First-principles data

Task: estimate the r²SCAN+rVV10 result for monoclinic LiVO2(OH)2 (C2/c).
Answer: compression modulus 54 GPa

Q: What does r2SCAN meta-GGA give for rhombohedral KInO2 (R-3m)?
A: The compression modulus is 101 GPa.